Formula & Symmetry & Theory & Elastic constant (C11) [GPa] & Elastic constant (C12) [GPa] & Elastic constant (C13) [GPa] & Elastic constant (C33) [GPa] & Elastic constant (C44) [GPa] & Elastic constant (C66) [GPa] \\
\hline
AgInGeS4 & I-4 & r2SCAN meta-GGA & 50.6 & 25.1 & 28.6 & 49.9 & 25.1 & 28.1 \\